First-principles data

Compound, Symmetry, Theory, Result
Rb₂Eu₂SbAs, "P4mm, no. 99", r2SCAN+rVV10, theoretical least direct gap 0.28 eV; theoretical band gap with spin-orbit coupling 0.09 eV
Rb₂Li₂CaBr₆, "C2/m, no. 12", HSE06 hybrid DFT, theoretical least direct gap 5.48 eV; theoretical band gap with spin-orbit coupling 5.41 eV
CaMgAsI, "R3̄m, no. 166", HSE06 hybrid DFT, theoretical least direct gap 3.23 eV; theoretical band gap with spin-orbit coupling 2.38 eV; theoretical least direct gap with spin-orbit coupling 3.13 eV
smithsonite (zinc(II) carbonate), "R3̄c, no. 167", GW (G0W0@r2SCAN), theoretical least direct gap 7.90 eV; quasiparticle weight at valence top 0.80; quasiparticle weight at conduction bottom 0.84; theoretical band gap with spin-orbit coupling 6.93 eV; theoretical least direct gap with spin-orbit coupling 7.89 eV